Simulation summary

formula  case  theory  remark  s-orbital spin population in the atom's PAW sphere [electrons]  spin-up minus spin-down p occupancy of the atom's PAW sphere [electrons]  on-site d spin population (PAW sphere) [electrons]
InGaZnO₄ in the amorphous phase  Ga atom (neighbours O at 1.81, 1.84 and 1.96 Å; nearest metal Ga at 2.98 Å; 1.98 Å from the defect) with the most spin in its sphere at an O vacancy (charge +1; the missing O was bonded to 1 In, 2 Ga and 1 Zn; nearest metals Ga at 2.0 Å, In at 2.4 Å, Ga at 2.5 Å, Ga at 2.8 Å and Zn at 2.9 Å)  LAK on r²SCAN geometries  a learned potential made the glass; it may ionize in a larger cell; this form is never the stable one in HSE06  0.122  0.100  0.002